{"compound": "the product complex of the gas-phase ligand exchange VCl4 + Zn(C2H5)2 → V(C2H5)Cl3 + Zn(C2H5)Cl", "system": "doublet", "method": "ωB97X-D3(BJ)", "Zn–Cl distance (bond formed in the reaction) [Å]": 2.35, "Zn-Cl MBO (bond formed on reaction)": 0.49}